| Crystal | Case | Method | Remark | q_IAO(Si) in the ground state [e] |
|---|---|---|---|---|
| SiO2/Si(111) (model 2) | Si atom (bonded to 3 Si at 2.33 to 2.34 Å; 0.0 Å from the defect's centre; 1.6 Å into the Si from the interface) at a Si dangling bond (backed by three Si, a centre of the Pb family) (charge 0; spin moment 1 μB; 1.6 Å into the Si from the interface) in a stack | HSE06 | one small model of the interface | -0.01 |
| SiO2 on 4H-SiC(11-20) | Si atom (bonded to 2 O at 1.65 to 1.68 Å, 1 C at 1.88 Å and 1 Si at 2.37 Å; 1.5 Å from the defect's centre; 0.7 Å into the amorphous SiO2 from the interface) at an O vacancy (charge -2; 2.0 Å into the amorphous SiO2 from the interface) in a stack | HSE06 | one small model of the interface; its carriers may lie in a trap of the stack's own; the defect has rebonded away from its first site | 1.12 |
| SiO2 on Si3N4 | Si atom (bonded to 1 O at 1.71 Å, 3 N at 1.75 to 1.81 Å and 1 Se at 2.44 Å; bonded to the added Se; 2.0 Å into the amorphous Si3N4 from the interface) at an N dangling bond (backed by two Si) with Se in place of the N (charge -2; 3.7 Å into the amorphous Si3N4 from the interface) in a stack | HSE06 | one small model of the interface; atoms move off their sites | 1.40 |
| pseudomorphic Si0.5Ge0.5 layer on the Si(001) substrate | Si atom (bonded to 2 Si at 2.34 to 2.42 Å and 1 Ge at 2.42 Å; 2.0 Å from the defect's centre; 6.4 Å into the Si0.5Ge0.5 from the interface) at a Si vacancy (charge -2; 7.7 Å into the Si0.5Ge0.5 from the interface) in a stack | HSE06 | one small model of the interface; not converged with the cell's size | -0.08 |